Relaxed structures from a DFT study of Hf on Ga's site next to interstitial O in Ga2O3 (C2/m)

They can include metastable forms and reference structures, such as a clean host or a free molecule. Learned potentials proposed many of the starting structures, and made any amorphous part.

A periodic cell (Ga67HfO103, charge -1), relaxed in DD-r2SCAN (26.5% exact exchange):
171
Lattice="-3.3153 -4.5262 -11.2031 -1.3831 -12.0698 5.6015 -10.7797 6.0349 -5.6015" pbc="T T T"
Ga -13.337 1.54 -15.159
O -12.945 -4.536 -13.399
O -13.013 -1.514 -13.411
O -12.923 1.513 -13.39
Ga -10.099 -3.051 -12.855
Ga -10.143 -0.059 -12.866
O -9.095 -4.541 -12.593
O -9.127 -1.544 -12.558
Ga -13.296 -6.032 -12.24
Ga -13.292 -3.033 -12.243
Ga -13.299 0.004 -12.246
O -11.441 -6.016 -11.587
O -5.306 -4.506 -11.568
O -11.431 -3.02 -11.574
O -11.453 -0.038 -11.562
O -7.32 -6.008 -10.911
O -13.459 -7.542 -10.846
O -13.456 -4.527 -10.846
O -7.375 -3.03 -10.827
O -13.481 -1.517 -10.845
Ga -11.543 -10.551 -10.186
Ga -11.618 -7.543 -10.16
Ga -5.44 -6.023 -10.206
Ga -11.558 -4.538 -10.176
Ga -5.488 -3.03 -10.157
Ga -11.603 -1.514 -10.171
Ga -11.587 1.511 -10.178
O -9.797 -7.544 -9.957
O -3.522 -5.965 -9.947
O -9.672 -4.567 -9.89
O -9.707 -1.532 -9.837
O -9.697 1.505 -9.823
Ga -8.627 -8.968 -9.551
Ga -8.628 -6.12 -9.554
Ga -8.724 -3.058 -9.538
Ga -8.744 -0.021 -9.53
O -5.297 -7.544 -9.089
O -11.929 -12.073 -9.032
O -11.975 -9.078 -9.024
O -11.977 -6.011 -9.016
O -5.831 -4.545 -9.014
O -11.938 -3.016 -9.026
O -5.826 -1.521 -9.003
O -11.93 0.004 -9.024
O -11.929 3.024 -9.042
O -7.668 -7.545 -8.75
O -8.283 -12.172 -7.765
O -8.274 -2.924 -7.777
O -8.241 0.036 -7.789
O -8.482 -9.411 -7.731
O -8.487 -5.682 -7.735
Ga -11.506 -9.098 -7.273
Ga -5.273 -7.547 -7.289
Ga -11.505 -5.989 -7.266
Ga -11.537 -2.959 -7.255
Ga -11.478 0.026 -7.261
Ga -11.454 3.03 -7.294
Ga -5.396 -13.589 -7.237
Ga -5.421 -10.58 -7.236
Ga -5.42 -4.512 -7.24
Ga -5.388 -1.509 -7.24
O -4.414 -12.079 -6.962
O -10.567 -7.544 -7.023
O -4.404 -3.017 -6.97
O -10.502 -1.48 -6.964
O -10.471 1.522 -7.017
O -10.464 4.531 -7.023
O -10.598 -10.632 -6.886
O -4.399 -9.101 -6.932
Hf -8.491 -7.546 -6.902
O -4.398 -5.992 -6.935
O -10.598 -4.454 -6.882
Ga -8.608 -13.654 -6.622
Ga -2.513 -3.016 -6.642
Ga -8.596 -1.446 -6.641
Ga -8.592 1.538 -6.631
Ga -8.687 -10.733 -6.54
Ga -8.685 -4.359 -6.545
O -12.812 -9.054 -5.961
O -6.617 -7.549 -5.996
O -12.813 -6.026 -5.952
O -6.711 -1.5 -5.951
O -6.717 1.513 -5.951
O -6.716 -13.597 -5.941
O -6.723 -10.611 -5.924
O -6.723 -4.483 -5.931
O -2.676 -4.522 -5.253
O -2.679 -1.502 -5.256
O -8.737 -0.011 -5.252
O -8.777 -12.125 -5.198
O -8.738 -9.083 -5.204
O -8.737 -6.012 -5.208
O -8.776 -2.973 -5.203
O -8.768 3.016 -5.247
Ga -12.963 -7.539 -4.58
Ga -6.875 0 -4.559
Ga -6.895 3.016 -4.567
Ga -6.866 -12.09 -4.545
Ga -6.886 -9.09 -4.544
Ga -6.889 -5.999 -4.541
Ga -6.868 -3.001 -4.546
O -10.999 1.439 -4.354
O -11.065 -7.554 -4.268
O -4.97 -15.08 -4.227
O -4.974 -12.066 -4.221
O -4.995 -9.064 -4.218
O -4.996 -6.026 -4.237
O -11.082 -4.543 -4.21
O -4.976 -3.006 -4.249
O -11.086 -1.52 -4.229
O -4.986 0.01 -4.244
Ga -10.081 -6.051 -3.953
Ga -4.002 -4.521 -3.968
Ga -3.996 -1.497 -3.963
Ga -10.056 -0.038 -3.958
Ga -10.164 3.014 -3.977
Ga -3.994 -13.572 -3.944
Ga -3.984 -10.557 -3.943
Ga -10.079 -9.059 -3.946
Ga -4.025 -7.543 -3.949
Ga -10.121 -3.028 -3.928
O -7.224 -10.586 -3.39
O -7.202 -7.546 -3.432
O -7.22 -4.501 -3.392
O -7.22 -1.502 -3.403
O -7.237 1.504 -3.414
O -3.546 -13.573 -2.184
O -3.552 -10.55 -2.174
O -9.613 -9.041 -2.19
O -3.556 -7.545 -2.187
O -9.621 -6.045 -2.2
O -3.522 -4.534 -2.224
O -9.638 -3.016 -2.184
O -3.514 -1.513 -2.222
O -3.548 1.471 -2.186
Ga -6.775 -7.54 -1.66
Ga -6.774 -10.563 -1.634
Ga -6.757 -4.517 -1.629
Ga -6.771 -1.522 -1.633
O -5.787 -12.07 -1.356
O -5.797 -9.05 -1.362
O -5.782 -6.037 -1.396
O -11.858 -4.527 -1.363
O -5.754 -3.015 -1.398
Ga -9.96 -4.536 -1.051
Ga -3.856 -3.023 -1.064
Ga -3.896 -12.064 -1.033
Ga -3.914 -9.04 -1.016
Ga -9.968 -7.539 -1.03
Ga -3.892 -6.024 -1.041
Ga -3.884 -0.035 -1.038
O -8.093 -7.55 -0.367
O -2.009 -6.052 -0.366
O -8.113 -4.538 -0.388
O -1.99 -3.016 -0.414
O -2.055 -9.027 -0.338
O -10.109 -6.025 0.334
O -4.012 -4.555 0.288
O -4.071 -10.555 0.368
O -4.076 -7.538 0.378
Ga -2.195 -10.559 1.041
Ga -2.138 -4.539 0.997
Ga -2.207 -7.538 1.05
O -6.351 -5.994 1.318
O -6.381 -9.04 1.368
Ga -5.396 -10.544 1.658
Ga -5.412 -7.508 1.675
O -2.529 -12.072 2.184
O -2.53 -9.056 2.204
O -2.527 -6.017 2.194
Ga -2.06 -12.067 3.942

A periodic cell (Ga67HfO103, charge +2, net moment 1 μB), relaxed in r2SCAN:
171
Lattice="-3.3555 -4.5596 -11.2827 -1.3864 -12.1589 5.6413 -10.8701 6.0794 -5.6413" pbc="T T T"
Ga -13.524 1.526 -15.252
O -13.022 -4.578 -13.491
O -13.077 -1.516 -13.48
O -13.02 1.542 -13.492
Ga -10.184 -0.033 -12.95
Ga -10.17 -3.058 -12.948
O -9.184 -4.582 -12.666
O -9.181 -1.541 -12.653
Ga -13.408 -6.086 -12.322
Ga -13.343 -3.067 -12.334
Ga -13.343 0.033 -12.329
O -5.372 -4.527 -11.69
O -11.511 -6.09 -11.631
O -11.508 -3.032 -11.644
O -11.509 -0.01 -11.638
O -13.576 -7.602 -10.919
O -7.402 -6.075 -10.945
O -13.562 -4.57 -10.925
O -7.439 -3.051 -10.927
O -13.594 -1.52 -10.939
Ga -5.486 -5.955 -10.397
Ga -11.707 -10.659 -10.237
Ga -11.689 -7.601 -10.235
Ga -11.695 -4.552 -10.233
Ga -5.562 -3.009 -10.229
Ga -11.684 -1.516 -10.243
Ga -11.683 1.535 -10.23
O -9.79 -4.51 -9.96
O -9.76 -7.6 -9.863
O -3.668 -6.091 -9.866
O -9.779 -1.501 -9.907
O -9.779 1.533 -9.895
Ga -8.813 -9.175 -9.729
Ga -8.81 -6.026 -9.734
Ga -8.78 -3.011 -9.62
Ga -8.791 0.013 -9.608
O -12.052 -12.176 -9.074
O -12.025 -9.13 -9.087
O -12.026 -6.075 -9.084
O -5.907 -4.583 -9.104
O -12.055 -3.026 -9.084
O -5.92 -1.515 -9.067
O -12.05 0.006 -9.095
O -12.041 3.05 -9.065
O -5.875 -7.597 -8.845
O -7.213 -7.597 -8.681
O -8.475 -9.33 -7.899
O -8.478 -5.866 -7.901
O -8.316 -12.213 -7.846
O -8.31 -2.983 -7.847
O -8.319 0.029 -7.841
Ga -5.443 -13.68 -7.298
Ga -5.463 -10.658 -7.318
Ga -11.621 -9.156 -7.31
Ga -11.619 -6.049 -7.309
Ga -5.468 -4.536 -7.32
Ga -11.599 -3.017 -7.308
Ga -5.449 -1.51 -7.295
Ga -11.542 -0.004 -7.345
Ga -11.558 3.047 -7.306
O -4.452 -12.158 -7.028
O -10.609 -10.663 -6.986
O -4.383 -9.191 -7.011
O -10.641 -7.603 -7.032
Ga -5.168 -7.596 -6.958
O -4.384 -6 -7.007
O -10.617 -4.535 -6.992
O -4.46 -3.035 -7.025
O -10.575 -1.519 -7.02
O -10.59 1.525 -6.988
O -10.585 4.567 -6.989
Hf -8.608 -7.597 -6.829
Ga -8.662 -13.723 -6.693
Ga -2.55 -3.028 -6.685
Ga -8.669 -1.475 -6.686
Ga -8.667 1.535 -6.68
Ga -8.706 -10.761 -6.646
Ga -8.714 -4.432 -6.649
O -6.778 -13.679 -5.991
O -6.793 -10.626 -6.006
O -12.913 -9.117 -5.984
O -6.695 -7.595 -5.959
O -12.92 -6.076 -5.995
O -6.795 -4.568 -6.008
O -6.783 -1.512 -5.991
O -6.783 1.521 -5.988
O -8.833 -12.173 -5.266
O -8.822 -9.114 -5.265
O -8.824 -6.077 -5.269
O -2.69 -4.547 -5.284
O -8.842 -3.018 -5.268
O -2.709 -1.522 -5.288
O -8.845 0.012 -5.279
O -8.84 3.039 -5.283
Ga -6.934 -12.167 -4.583
Ga -13.077 -7.597 -4.599
Ga -6.936 -3.02 -4.595
Ga -6.948 0.004 -4.585
Ga -6.944 3.03 -4.59
Ga -6.941 -9.149 -4.522
Ga -6.939 -6.045 -4.528
O -5.043 -15.203 -4.262
O -5.032 -12.158 -4.272
O -5.024 -9.116 -4.282
O -11.161 -7.589 -4.273
O -5.02 -6.09 -4.273
O -11.164 -4.554 -4.26
O -5.033 -3.05 -4.261
O -11.176 -1.511 -4.262
O -5.038 -0.012 -4.258
O -11.183 1.533 -4.222
Ga -4.043 -13.682 -3.977
Ga -4.031 -10.643 -3.982
Ga -10.177 -9.108 -3.965
Ga -10.175 -6.069 -3.965
Ga -4.026 -4.563 -3.988
Ga -10.184 -3.03 -3.961
Ga -4.039 -1.528 -3.986
Ga -10.167 -0.004 -3.968
Ga -10.146 3.04 -3.975
Ga -4.014 -7.607 -3.949
O -7.298 -10.656 -3.417
O -7.293 -7.595 -3.425
O -7.3 -4.534 -3.427
O -7.302 -1.521 -3.437
O -7.309 1.516 -3.429
O -3.567 -13.678 -2.207
O -3.566 -10.641 -2.209
O -9.706 -9.109 -2.199
O -3.558 -7.615 -2.192
O -9.699 -6.074 -2.198
O -3.557 -4.564 -2.209
O -9.691 -3.036 -2.199
O -3.549 -1.539 -2.212
O -3.563 1.502 -2.222
Ga -6.838 -4.551 -1.655
Ga -6.845 -1.528 -1.67
Ga -6.829 -10.64 -1.639
Ga -6.835 -7.596 -1.642
O -5.836 -12.157 -1.37
O -5.836 -9.115 -1.385
O -5.834 -6.071 -1.396
O -11.951 -4.548 -1.374
O -5.836 -3.039 -1.344
Ga -3.932 -12.16 -1.051
Ga -3.934 -6.1 -1.074
Ga -3.928 -3.047 -1.074
Ga -3.927 -0.001 -1.092
Ga -3.933 -9.135 -1.038
Ga -10.052 -7.592 -1.044
Ga -10.048 -4.552 -1.041
O -8.176 -7.606 -0.355
O -2.021 -6.113 -0.405
O -2.047 -9.117 -0.348
O -8.162 -4.559 -0.35
O -2.013 -3.041 -0.293
O -4.051 -4.568 0.339
O -4.097 -10.639 0.351
O -4.092 -7.592 0.361
O -10.231 -6.086 0.362
Ga -2.131 -4.686 0.888
Ga -2.206 -10.641 1.041
Ga -2.214 -7.634 1.054
O -6.44 -6.129 1.319
O -6.426 -9.137 1.369
Ga -5.431 -10.652 1.65
Ga -5.429 -7.627 1.664
O -2.557 -12.158 2.191
O -2.566 -9.13 2.214
O -2.554 -6.057 2.181
Ga -2.05 -12.14 3.939

A periodic cell (Ga67HfO103, charge +1), relaxed in r2SCAN:
171
Lattice="-3.3555 -4.5596 -11.2827 -1.3864 -12.1589 5.6413 -10.8701 6.0794 -5.6413" pbc="T T T"
Ga -13.523 1.471 -15.33
O -13.045 -4.573 -13.499
O -13.061 -1.573 -13.491
O -13.085 1.378 -13.535
Ga -10.187 -3.042 -12.938
Ga -10.187 -0.012 -12.945
O -9.183 -4.555 -12.656
O -9.191 -1.526 -12.653
Ga -13.383 -6.092 -12.371
Ga -13.412 -3.081 -12.324
Ga -13.426 -0.103 -12.32
O -11.508 -6.079 -11.65
O -5.386 -4.555 -11.632
O -11.521 -3.045 -11.634
O -11.532 -0.006 -11.641
O -13.542 -7.597 -11.01
O -7.445 -6.077 -10.925
O -13.574 -4.567 -10.924
O -7.449 -3.036 -10.912
O -13.581 -1.532 -10.921
Ga -11.651 -10.663 -10.26
Ga -11.658 -7.604 -10.25
Ga -5.566 -6.095 -10.241
Ga -11.682 -4.564 -10.242
Ga -5.578 -3.047 -10.233
Ga -11.682 -1.533 -10.228
Ga -11.649 1.494 -10.201
O -9.756 -7.591 -9.924
O -3.661 -6.11 -9.924
O -9.775 -4.56 -9.904
O -9.776 -1.521 -9.902
O -9.756 1.507 -9.888
Ga -8.785 -9.121 -9.626
Ga -8.775 -6.073 -9.615
Ga -8.789 -3.042 -9.611
Ga -8.767 -0.013 -9.609
O -12.041 -12.158 -9.077
O -11.891 -9.158 -9.096
O -5.921 -7.608 -9.075
O -12.038 -6.082 -9.096
O -5.93 -4.576 -9.091
O -12.049 -3.046 -9.077
O -5.895 -1.505 -9.087
O -12.038 -0.01 -9.072
O -12.03 3.036 -9.076
O -13.761 -8.117 -8.288
O -8.297 -12.17 -7.842
O -8.337 -9.116 -7.848
O -8.303 -6.071 -7.844
O -8.31 -3.041 -7.842
O -8.299 -0.007 -7.837
Ga -5.439 -10.655 -7.304
Ga -11.486 -9.126 -7.301
Ga -5.448 -7.624 -7.305
Ga -11.598 -6.08 -7.317
Ga -5.529 -4.613 -7.316
Ga -11.582 -3.041 -7.306
Ga -5.51 -1.483 -7.307
Ga -11.574 -0.001 -7.296
Ga -11.57 3.043 -7.295
O -4.434 -12.171 -7.038
O -10.558 -10.67 -6.998
O -4.449 -9.136 -7.013
O -10.573 -7.574 -7.008
O -4.466 -6.092 -7.018
O -10.598 -4.566 -7.016
O -4.567 -3.061 -7.029
O -10.585 -1.524 -7.02
O -10.58 1.52 -7.02
O -10.576 4.567 -7.022
Hf -2.543 -3.056 -6.755
Ga -8.668 -13.676 -6.674
Ga -8.653 -10.643 -6.694
Ga -8.661 -7.592 -6.689
Ga -8.691 -4.56 -6.685
Ga -8.682 -1.523 -6.682
Ga -8.675 1.518 -6.684
O -6.763 -13.686 -5.991
O -6.782 -10.635 -6.007
O -12.83 -9.153 -5.969
O -6.78 -7.604 -6
O -12.957 -6.099 -6.022
O -6.806 -4.57 -5.985
O -6.8 -1.515 -5.981
O -6.798 1.536 -5.986
O -8.827 -12.167 -5.28
O -8.835 -9.117 -5.287
O -8.839 -6.08 -5.287
O -2.711 -4.574 -5.268
O -8.842 -3.041 -5.294
O -8.844 0.002 -5.283
O -8.843 3.047 -5.282
O -2.706 -1.495 -5.234
Ga -6.953 -12.142 -4.605
Ga -6.946 -9.11 -4.599
Ga -6.955 -6.076 -4.592
Ga -6.954 -3.036 -4.591
Ga -6.96 0.004 -4.586
Ga -6.958 3.039 -4.585
Ga -13.052 -7.581 -4.546
O -5.035 -12.123 -4.345
O -5.037 -9.111 -4.262
O -11.157 -7.602 -4.263
O -5.041 -6.073 -4.275
O -11.167 -4.565 -4.273
O -5.028 -3.034 -4.282
O -11.17 -1.522 -4.276
O -11.173 1.506 -4.268
O -5.047 -15.23 -4.225
Ga -4.098 -13.68 -4.227
O -5.045 0.006 -4.242
Ga -4.034 -10.623 -3.97
Ga -10.158 -9.124 -3.976
Ga -4.052 -7.591 -3.979
Ga -10.167 -6.082 -3.988
Ga -4.058 -4.561 -3.958
Ga -10.177 -3.04 -4.002
Ga -10.177 -0.007 -3.983
Ga -10.175 3.016 -3.98
Ga -4.064 -1.511 -3.936
O -7.298 -10.628 -3.44
O -7.304 -7.592 -3.439
O -7.296 -4.553 -3.439
O -7.295 -1.519 -3.434
O -7.304 1.52 -3.427
O -4.113 -13.397 -2.212
O -3.609 -10.586 -2.181
O -9.696 -9.123 -2.203
O -3.563 -7.563 -2.214
O -9.695 -6.089 -2.22
O -3.558 -4.545 -2.203
O -9.675 -3.047 -2.248
O -3.554 -1.512 -2.188
O -3.562 1.523 -2.181
Ga -6.868 -10.595 -1.661
Ga -6.832 -7.577 -1.668
Ga -6.815 -4.546 -1.673
Ga -6.818 -1.514 -1.664
O -5.846 -9.095 -1.367
O -5.827 -6.067 -1.391
O -11.955 -4.548 -1.354
O -5.82 -3.031 -1.392
O -5.906 -12.12 -1.305
Ga -3.933 -9.047 -1.053
Ga -10.051 -7.604 -1.056
Ga -10.019 -4.563 -1.095
Ga -3.924 -6.055 -1.043
Ga -3.921 -3.033 -1.036
Ga -3.924 0.003 -1.029
Ga -4.004 -11.969 -0.899
O -2.045 -9.121 -0.356
O -8.166 -7.595 -0.362
O -2.038 -6.076 -0.354
O -8.15 -4.561 -0.376
O -2.036 -3.041 -0.354
O -10.203 -6.069 0.342
O -4.11 -10.585 0.421
O -4.088 -7.592 0.352
O -4.09 -4.555 0.355
Ga -2.203 -7.587 1.045
Ga -2.193 -10.612 1.064
Ga -2.209 -4.564 1.053
O -6.434 -9.11 1.386
O -6.39 -6.096 1.353
Ga -5.469 -10.626 1.713
Ga -5.412 -7.608 1.67
O -2.539 -12.136 2.213
O -2.559 -9.107 2.203
O -2.567 -6.082 2.209
Ga -2.083 -12.147 3.991
Ga -2.094 -9.118 3.966

A periodic cell (Ga67HfO103, charge -1), relaxed in r2SCAN:
171
Lattice="-3.3555 -4.5596 -11.2827 -1.3864 -12.1589 5.6413 -10.8701 6.0794 -5.6413" pbc="T T T"
Ga -13.46 1.552 -15.264
O -13.054 -4.569 -13.494
O -13.122 -1.525 -13.505
O -13.031 1.524 -13.484
Ga -10.238 -0.058 -12.96
Ga -10.194 -3.073 -12.949
O -9.182 -4.574 -12.684
O -9.214 -1.554 -12.65
Ga -13.415 -6.076 -12.328
Ga -13.41 -3.055 -12.331
Ga -13.417 0.004 -12.334
O -11.545 -6.059 -11.668
O -11.534 -3.042 -11.653
O -5.362 -4.539 -11.648
O -11.555 -0.037 -11.642
O -7.392 -6.052 -10.992
O -13.578 -7.597 -10.926
O -13.575 -4.56 -10.925
O -7.447 -3.052 -10.906
O -13.601 -1.527 -10.924
Ga -11.646 -10.629 -10.257
Ga -5.496 -6.066 -10.278
Ga -11.721 -7.598 -10.233
Ga -11.662 -4.571 -10.246
Ga -5.544 -3.052 -10.228
Ga -11.706 -1.525 -10.242
Ga -11.689 1.522 -10.249
O -9.887 -7.599 -10.033
O -3.563 -6.008 -10.016
O -9.76 -4.6 -9.955
O -9.796 -1.543 -9.905
O -9.784 1.518 -9.892
Ga -8.71 -9.037 -9.619
Ga -8.711 -6.163 -9.622
Ga -8.804 -3.079 -9.603
Ga -8.825 -0.02 -9.595
O -5.353 -7.6 -9.152
O -12.043 -12.163 -9.097
O -12.088 -9.144 -9.088
O -12.09 -6.056 -9.081
O -5.897 -4.578 -9.078
O -12.052 -3.037 -9.09
O -5.891 -1.532 -9.067
O -12.043 0.004 -9.088
O -12.043 3.046 -9.106
O -7.746 -7.601 -8.82
O -8.347 -12.26 -7.819
O -8.541 -9.477 -7.781
O -8.546 -5.727 -7.785
O -8.337 -2.948 -7.831
O -8.306 0.036 -7.844
Ga -5.446 -13.69 -7.29
Ga -5.473 -10.658 -7.289
Ga -11.603 -9.163 -7.327
Ga -5.325 -7.603 -7.337
Ga -11.602 -6.035 -7.32
Ga -5.471 -4.545 -7.294
Ga -11.634 -2.982 -7.309
Ga -5.438 -1.519 -7.293
Ga -11.575 0.025 -7.315
Ga -11.553 3.051 -7.347
O -10.649 -7.6 -7.076
O -10.562 1.533 -7.07
O -10.554 4.564 -7.076
O -4.457 -12.168 -7.013
O -4.443 -9.168 -6.982
Hf -8.562 -7.602 -6.955
O -4.442 -6.035 -6.986
O -4.447 -3.039 -7.023
O -10.592 -1.493 -7.015
O -10.687 -10.708 -6.941
O -10.687 -4.489 -6.937
Ga -8.683 -13.754 -6.671
Ga -2.541 -3.038 -6.69
Ga -8.671 -1.458 -6.69
Ga -8.668 1.549 -6.679
Ga -8.763 -10.81 -6.585
Ga -8.761 -4.393 -6.591
O -6.775 -13.697 -5.981
O -6.781 -10.689 -5.962
O -12.916 -9.12 -6.002
O -6.681 -7.605 -6.038
O -12.918 -6.072 -5.993
O -6.781 -4.516 -5.969
O -6.77 -1.511 -5.991
O -6.776 1.524 -5.991
O -2.703 -4.555 -5.293
O -2.706 -1.513 -5.296
O -8.812 -0.011 -5.292
O -8.845 3.038 -5.286
O -8.853 -12.215 -5.236
O -8.813 -9.148 -5.245
O -8.812 -6.059 -5.249
O -8.851 -2.994 -5.242
Ga -6.923 -12.178 -4.575
Ga -6.947 -9.156 -4.576
Ga -13.068 -7.595 -4.611
Ga -6.95 -6.044 -4.573
Ga -6.926 -3.024 -4.577
Ga -6.934 0 -4.59
Ga -6.954 3.038 -4.598
O -11.09 1.449 -4.384
O -5.014 -15.191 -4.255
O -11.155 -7.61 -4.299
O -5.041 -6.071 -4.266
O -5.019 -3.028 -4.278
O -11.177 -1.532 -4.257
O -5.03 0.01 -4.272
O -5.017 -12.155 -4.248
O -5.041 -9.13 -4.246
O -11.172 -4.578 -4.239
Ga -4.029 -13.672 -3.97
Ga -4.021 -10.634 -3.968
Ga -10.16 -9.124 -3.973
Ga -4.062 -7.598 -3.974
Ga -10.161 -6.097 -3.98
Ga -4.038 -4.555 -3.994
Ga -10.205 -3.051 -3.953
Ga -4.032 -1.508 -3.989
Ga -10.139 -0.039 -3.983
Ga -10.25 3.036 -4.001
O -7.271 -7.602 -3.457
O -7.294 -10.664 -3.414
O -7.291 -4.534 -3.416
O -7.29 -1.514 -3.428
O -7.307 1.514 -3.438
O -3.565 -13.673 -2.199
O -3.574 -10.627 -2.188
O -9.682 -9.108 -2.205
O -3.578 -7.6 -2.201
O -9.69 -6.091 -2.215
O -3.543 -4.567 -2.24
O -9.706 -3.039 -2.199
O -3.535 -1.523 -2.238
O -3.569 1.483 -2.201
Ga -6.83 -7.595 -1.674
Ga -6.828 -10.641 -1.647
Ga -6.812 -4.55 -1.644
Ga -6.826 -1.533 -1.647
O -5.832 -12.158 -1.368
O -5.843 -9.117 -1.372
O -5.829 -6.081 -1.406
O -11.95 -4.56 -1.375
O -5.801 -3.037 -1.414
Ga -10.038 -4.571 -1.06
Ga -3.888 -3.045 -1.074
Ga -3.927 -12.153 -1.042
Ga -3.946 -9.106 -1.023
Ga -10.047 -7.596 -1.038
Ga -3.923 -6.069 -1.049
Ga -3.915 -0.034 -1.048
O -8.156 -7.606 -0.367
O -2.025 -6.097 -0.366
O -8.176 -4.573 -0.389
O -2.006 -3.038 -0.413
O -2.07 -9.094 -0.338
O -10.187 -6.07 0.335
O -4.044 -4.589 0.287
O -4.102 -10.633 0.369
O -4.108 -7.594 0.38
Ga -2.154 -4.574 1.005
Ga -2.209 -10.638 1.05
Ga -2.222 -7.595 1.06
O -6.399 -6.039 1.333
O -6.429 -9.108 1.381
Ga -5.436 -10.623 1.672
Ga -5.452 -7.565 1.691
O -2.554 -12.161 2.199
O -2.555 -9.124 2.219
O -2.553 -6.062 2.21
Ga -2.07 -12.156 3.967
